transition-state theory on optB88-vdW//r2SCAN+rVV10 run on bare Cu(111) slab, reaction [C4H9S]* + Hf(MeCp)2Me2 → Me* + [C4H9S]Hf(MeCp)2Me (Hf(MeCp)2Me2 = dimethylbis(methylcyclopentadienyl)hafnium) at a full inhibitor layer of butanethiol (bound by BuSH → C4H9S* + ½ H2; 6.1 per nm²), less one molecule per cell,, surface cell area 1.48 nm², p = 10 Pa (remark: not checked against measurements; an inhibitor lifts off the surface, over an unknown barrier; from a constrained structure, not a true saddle; the final products' energy is unknown; with estimated vibrations) finished: log10(net TOF / s⁻¹) at 150 °C, without competing reactions = -38.5, log10(net TOF / s⁻¹) at 250 °C, without competing reactions = -31.6, log10(net TOF / s⁻¹) at 350 °C, without competing reactions = -26.9
transition-state theory on r2SCAN+rVV10 run on bare c-TaN(100) (distorted), reaction [C4H9O3P]H* + HfCl4 → [C4H9O3P]HfCl3* + HCl at a full inhibitor layer of butylphosphonic acid (bound by BuPO3H2 → PC4H10O3* + ½ H2; 5.2 per nm²), surface cell area 1.54 nm², p = 10 Pa (remark: not checked against measurements; a higher saddle may lie on the way; from a constrained structure, not a true saddle; the ideal slab's distortion is peculiar to this cell; the separated products may be too high; with estimated vibrations) finished: log10(net TOF / s⁻¹) at 150 °C, without competing reactions = -25.4, log10(net TOF / s⁻¹) at 250 °C, without competing reactions = -20.8, log10(net TOF / s⁻¹) at 350 °C, without competing reactions = -17.6